Calculated properties

Formula; Symmetry; Case; Method; Remark; Result
Ti2CoNiSi2; Pmn21; neutral Ni-on-Ti antisite defect (Ni_Ti) (site 2 of 2), 24-atom cell; DFT (PBEsol); doubtful: the average over energy may be far from the value at the Fermi level itself, and can even change the other way; electronic DOS in a window of about ±0.4 eV centered on the Fermi energy 0.787 states/eV per atom
HfZrTiN3; Fmm2; -; r2SCAN meta-GGA; -; electronic DOS in a window of about ±0.4 eV centered on the Fermi energy 0.341 states/eV per atom
CsTiI3; Pm-3m; -; RPBE; doubtful; "electronic DOS in a window of about ±0.4 eV centered on the Fermi energy 0.657 states/eV per atom; degree of spin polarisation around EF 99.70 %"
MoAs (molybdenum monoarsenide); P63/mmc; P on the As site (P_As), 25% P; DFT (PBEsol); -; electronic DOS in a window of about ±0.4 eV centered on the Fermi energy 0.482 states/eV per atom
Cr2ReMoO12; Pm; -; rev-vdW-DF2; doubtful; electronic DOS in a window of about ±0.4 eV centered on the Fermi energy 0.153 states/eV per atom
A15 triniobium aluminide; Pm-3n; W on the Nb site (W_Nb), 1 in 24; DFT (PBEsol); -; electronic DOS in a window of about ±0.4 eV centered on the Fermi energy 1.229 states/eV per atom
TiW3Al2C2; P-3m1; O on the C site (O_C) (site 1 of 3), 8.33% O; DFT (PBE); -; electronic DOS in a window of about ±0.4 eV centered on the Fermi energy 0.494 states/eV per atom
hexagonal cupric sulfide; -; -; r2SCAN meta-GGA; -; electronic DOS in a window of about ±0.4 eV centered on the Fermi energy 0.319 states/eV per atom